PET-OMat-S (machine-learned potential) gives Ga substituting for C in SiCO4 (space group C2221) (1 in 4) a substitutional energy of -0.46 eV.

r²SCAN+D3(BJ) predicts that a neutral selenium-on-germanium antisite defect (Se(Ge)) in trigonal ordered Sn₀.₅Ge₀.₅Se₂ (space group P3̄m1) (supercell of 24 atoms) has a mean radial shift ⟨Δr⟩ of the defect's first neighbours (negative if inward) of 0.078 Å and a largest displacement magnitude among host-lattice atoms of 0.080 Å.

DFT-r2SCAN predicts that carbon-site silicon (Si(C)) in trigonal Ta₂Nb₃CN₄ (space group P3m1) (1/4 substitution) has an average DOS within approximately ±0.4 eV of the Fermi level of 0.303 states/eV per atom.

SevenNet-l3i5 (machine-learned potential) gives hexagonal Sr₂Li₂AlSn (space group P6₃mc) a bulk modulus K of 25 GPa.

Measurements on MoAs2 (C2/m) find a band gap of 0 eV (a metal, no gap). DFT (LDA) predicts that tetragonal MoAs₂ (space group I4/mmm) has a calculated energy band gap of 0.00 eV.

RPBE gives the (100) surface of rutile VO2 (space group P42/mnm) (6.8 Å film) (remark: doubtful: it includes the strain energy of another functional's geometry) a γ_surf of 0.36 J m-2.

DFT-PBEsol gives monoclinic ordered In₀.₂₅Al₀.₇₅As (space group Cm) a cell parameter a of 15.13 Å, a b-axis lattice constant of 4.075 Å, a c-axis lattice parameter of 7.048 Å, a ρ_calc of 4.276 g/cc, an average distance from each atom to its closest neighbor of 2.474 Å and a conventional-cell β of 117.7 deg.

PBE+D3(BJ) gives a sheet of alpha-SnO (space group P4/nmm) (4 layers) a cleavage energy of 0.58 J m-2.

PET-OMAD-S (machine-learned potential) gives monoclinic Sn₃GeSi₈ (space group C2) a ΔEf of 0.11 eV/atom.

Measurements on bulk MgO (Fm-3m) find a band gap of 7.8 eV (direct). DFT-HSE06 predicts that h-MgO(101̄0) surface (18.3 Å thick film) has a calculated Eg (direct) of 4.541 eV.

DFT-PBE predicts that monoclinic WAs₂(100) surface (space group C2/m) (12.0 Å thick film) has an average distance from each atom to its closest neighbor of 2.578 Å, a film thickness (nucleus to nucleus) of 10.44 Å and a shortest interatomic distance of 2.513 Å.

PBE+U gives Fe₂AlO₄ spinel (space group Fd3̄m) a volume per atom of 10.4 Å3/atom.

rev-vdW-DF2 predicts that a two-dimensional (2D) nanosheet of 2H-MoTe₂ (space group P6₃/mmc) (2-layer stack) has an average distance from each atom to its closest neighbor of 2.729 Å, a thickness excluding van der Waals radii of 10.65 Å and an average interlayer spacing of 7.027 Å.

DFT-PBE gives rhombohedral Au₃NbSeS₃ (space group R3m) a ρ_calc of 6.596 g/cc, an average distance from each atom to its closest neighbor of 2.437 Å, a cell parameter a of 8.571 Å, a c-axis lattice parameter of 10.20 Å, an average distance from Se to its 4 nearest neighbors of 2.603 Å and an average distance from S to its 4 nearest neighbors of 2.479 Å.

DFT-PBEsol predicts that tetragonal TiCoNiAl(110) surface (space group P4mm) (4.1 Å thick film) has a γ_surf of 1.84 J m-2.

DFT-PBE predicts that the (010) surface of CrF2 (space group P21/c) (11.6 Å film) has a max. atomic spin moment ms of 3.339 μB.

DFT-PBE predicts that silicon-site nickel (Ni(Si)) (site 3 of 3) in orthorhombic ordered Zr₀.₂₅Ti₀.₇₅Si (space group Cmc2₁) (1/16 substitution) has a cell parameter a of 7.335 Å, a b-axis lattice constant of 10.21 Å, a c-axis lattice parameter of 6.714 Å, a mean distance between the dopant and its 9 nearest neighbours of 2.581 Å and a volumetric strain based on volume per atom of -0.008 %.

DFT-PBEsol predicts that tetragonal FeNiTlS₂ (space group I4̄m2) (remark: not the ground state) has a calculated energy band gap of 0.00 eV.

When GeTe (R3m) is measured, the electron affinity is 4.2 eV (2e+20 carriers per cm³, from Al-Al2O3-GeTe junction, tunnelling). rVV10 gives cubic GeTe(100) surface (space group Fm3̄m) (18.0 Å thick film) (remark: doubtful: the cells may differ in a second way, such as a distortion that only some of them made, so their differences needn't come from the stated change) a conduction band minimum below the vacuum level of 3.89 eV.

DFT-PBEsol gives TiIrO4 (space group Cmmm) an average DOS within approximately ±0.2 eV of the Fermi level of 0.370 states/eV per atom.

DFT-HSE06 predicts that a two-dimensional (2D) nanosheet of AlIn₅Te₃Se₃ (remark: doubtful) has a conduction band minimum below the vacuum level of 3.79 eV.

HSEsol predicts that triclinic AlIn₇Ga₄As₁₂ (space group P1) (remark: doubtful: it includes the strain energy of another functional's geometry) has an In₂GaAs₃–Al₂GaAs₃ mixing energy (Cm endmembers as reference) of 3.631 meV per atom.

DFT (LDA) predicts that orthorhombic ordered Mg₀.₈Zn₀.₂O (space group Immm) has a ΔEf of -2.83 eV/atom.

Experimentally, Sn3N4 (γ, spinel, Fd-3m) has a band gap of 1.55 eV. HSE06@PBE predicts that beta-Sn3N4 (space group P63/m) has a calculated energy band gap of 1.31 eV.

PET-OMat-S+D3(BJ) (machine-learned potential) gives orthorhombic Hg₂ZnTeS₂(100) surface (space group Imm2) (8.6 Å thick film) a γ_surf of 0.36 J m-2.

DFT-r2SCAN gives TaMo3N4 (space group P-6m2) an average DOS within approximately ±0.4 eV of the Fermi level of 0.323 states/eV per atom.

DFT-r2SCAN predicts that the (010) surface of TaNbCN (space group Cm) (4.5 Å film) has an average DOS within approximately ±0.2 eV of the Fermi level of 0.646 states/eV per atom.

DFT-PBE predicts that orthorhombic Mg₂ZnSiO₅ (space group Cmme) has a ρ_calc of 3.788 g/cc, an average distance from each atom to its closest neighbor of 1.817 Å, a cell parameter a of 9.095 Å, a b-axis lattice constant of 9.256 Å, a c-axis lattice parameter of 4.625 Å and an average distance from Zn to its 5 nearest neighbors of 2.181 Å.

SevenNet-0 (machine-learned potential) gives BaTe2S (space group P-421m) a volume per atom of 34.7 Å3/atom.

PET-OMat-S (machine-learned potential) gives D023 TiAl3 (space group I4/mmm) a volume per atom of 15.8 Å3/atom.

DFT-HSE06 predicts that a neutral zirconium-site vacancy (V(Zr)) (site 2 of 2) in a sheet of Zr₃S₄Se₂ (supercell of 27 atoms) has a calculated max. energy gap near EF of 0.855 eV, a calculated energy separation between the highest filled and lowest empty states of 0.000 eV and a max. atomic spin moment ms of 0.498 μB.

PET-OMAD-S+D3(BJ) (machine-learned potential) gives tetragonal ordered Mg₀.₅Cd₀.₅Te(110) surface (space group I4̄2d) (6.9 Å thick film) a γ_surf of 0.52 J m-2.